Q: What does LDA on r²SCAN+rVV10 geometries give for a free-standing (-111) film of 5 cation layers cut from monoclinic (P21/c) ZrO2 (with 2 × (O replaced by NH) on each face per 44 Å² cell) (remark: not checked against measurements; sensitive to the arrangement of H)?
A: The magnitude of the difference between its faces' vacuum levels is 0.00 eV.